DFT results

According to self-consistent phonons (a learned potential corrected by r2SCAN, on DFT's structure as the potential relaxed it when warm), Na2SiN2 (Ibam) (temperature: 20) has a lowest static mode wavenumber in the superlattice at 20 K from SCPH using an r2SCAN-corrected machine-learned force field of -15 cm-1, a static frequency of the softest cell-doubling mode at 20 K (SCPH, r2SCAN-corrected potential) of -15 cm-1, a static frequency of the lowest-lying zone-centre optic mode at 20 K by SCPH with an interatomic potential corrected to the r2SCAN level of 59 cm-1, a static ω of the lowest optical phonon at Γ (if polar, T = 20 K, SCPH, r²SCAN-corrected ML potential) of 59 cm-1, a SCPH anharmonicity parameter σ at T = 20 K with an interatomic potential corrected to the r2SCAN level of 0.17 and a mean atomic volume at 20 K by SCPH with an r²SCAN-corrected machine-learned force field of 12.52 Å^3/atom.